DFT results

We ran r²SCAN on ordered Sc0.8In0.2N (P3m1) and found that its magnetic moment is 0.00 Bohr magnetons per atom.
When Ti2FeRh4AlB2 (P4/mbm) is calculated with r²SCAN (remark: the magnetic order is undecided), the magnetic moment is 0.03 Bohr magnetons per atom.
When CoIBr (I212121) is calculated with r2SCAN+rVV10, the magnetic moment is 0.00 Bohr magnetons per atom.
We ran r²SCAN on Fe6PdCuAl8 (R3m) (remark: the magnetic order is undecided) and found that its magnetic moment is 0.00 Bohr magnetons per atom.
We ran r²SCAN on SrAgAl (Pnma) and found that its magnetic moment is 0.00 Bohr magnetons per atom.
When Ni3SnTe4 (C2/m) is calculated with r2SCAN+rVV10, the magnetic moment is 0.00 Bohr magnetons per atom.
We ran r²SCAN on V4Co2BeB12 (Immm) and found that its magnetic moment is 0.00 Bohr magnetons per atom.
When YCuS2 (P21/c) is calculated with r2SCAN+rVV10, the magnetic moment is 0.00 Bohr magnetons per atom.
When ordered Ba0.5Ca0.5SnGe (P-3m1) is calculated with r²SCAN, the magnetic moment is 0.00 Bohr magnetons per atom.
We ran r²SCAN on Sb2B3N3Te3 (P321) and found that its magnetic moment is 0.00 Bohr magnetons per atom.
When Sc3MgCo2 (P4/mmm) is calculated with r²SCAN, the magnetic moment is 0.18 Bohr magnetons per atom.
We ran r²SCAN on ZrNbSi2 (P21/c) and found that its magnetic moment is 0.00 Bohr magnetons per atom.
We ran r²SCAN on Mn6FeIr3Ga2 (I-4m2) and found that its magnetic moment is 0.23 Bohr magnetons per atom.
We ran r²SCAN on VCrBC (Cmcm) and found that its magnetic moment is 0.00 Bohr magnetons per atom.
When K2LiAs3O9 (Pn-3) is calculated with r²SCAN, the magnetic moment is 0.00 Bohr magnetons per atom.
When NiTeSe5 (P1) is calculated with r2SCAN+rVV10 (remark: the magnetic order is undecided), the magnetic moment is 0.01 Bohr magnetons per atom.